Crystal & Symmetry & System & Theory & Result \\
\hline
intermetallic Y$_{3}$Mg$_{2}$Ru & Cmmm, no. 65 & (100)-oriented surface & r2SCAN meta-GGA & work function 3.28 eV \\
Cu$_{2}$SnTeS$_{2}$ & Cmc2$_{1}$, no. 36 & - & r2SCAN meta-GGA & magnetization M 0.00 Bohr magnetons per atom \\
KY$_{7}$Mo$_{8}$F$_{48}$ (potassium yttrium molybdenum fluoride) & P-1, no. 2 & - & r2SCAN+U & mass density 3.70 g cm⁻³; energy above the convex hull of competing phases 80 meV per atom \\
SbSi$_{15}$F$_{64}$ & P-43m, no. 215 & - & rev-vdW-DF2 & mean atomic volume 16.3 Å3/atom \\
Ni3Sn-type ZrNi$_{3}$ & - & - & r2SCAN meta-GGA & shear modulus G 78 GPa; tensile modulus 205 GPa \\
Cu$_{2}$In$_{2}$TeS$_{3}$ & C2, no. 5 & (110)-oriented surface & r2SCAN+rVV10 & γ$_{surf}$ 0.57 J/m² \\
InCrO$_{3}$ (indium chromium oxide) & R3c, no. 161 & - & r2SCAN+rVV10 & magnetization M 0.00 Bohr magnetons per atom \\
intermetallic Co$_{3}$Pt$_{5}$ & Cmmm, no. 65 & hydrogen interstitial (H$_{\mathrm{i}}$) & r2SCAN meta-GGA & E$_{bind}$ (single H interstitial) -0.36 eV; partial atomic volume of a single added H atom 2.5 Å^3; Δμ$_{tot}$ of the cell upon incorporation of a single H atom -0.34 μ_B; drop in the cell's total magnetization with one H atom added 0.34 μ_B \\
intermetallic HfAu$_{3}$ & Pmmn, no. 59 & (011)-oriented surface & r2SCAN+rVV10 & γ$_{surf}$ 1.62 J/m² \\
Nb$_{5}$InC$_{2}$ (niobium indium carbide) & Immm, no. 71 & - & r2SCAN meta-GGA & ΔE$_{f}$ -0.30 eV per atom \\
CsRu$_{2}$S$_{2}$ (cesium ruthenium sulfide) & I4/mmm, no. 139 & - & r2SCAN+rVV10 & bulk modulus B 74 GPa \\
tetragonal Na3SbS4 & P-421c & - & DD-RSH-CAM with spin-orbit coupling & theoretical band gap E$_{g}$ 4.02 eV \\